Calculated properties

1. beta-NaCaAlF₆: r2SCAN main Raman peak position 551 cm^-1, strongest Raman peak area as % of total spectral area 40, scattering efficiency of the most intense Raman band 5.0 ×10⁻⁹ per cm per sr, total Raman efficiency S_tot 13 ×10⁻⁹ per cm per sr, mean ε∞ 1.91
2. Ag₂CdSiSe₄ in I4̄2m: r2SCAN+rVV10 and r2SCAN main Raman peak position 220 cm^-1, strongest Raman peak area as % of total spectral area 41, scattering efficiency of the most intense Raman band 3400 ×10⁻⁹ per cm per sr, total Raman efficiency S_tot 8100 ×10⁻⁹ per cm per sr, mean ε∞ 7.22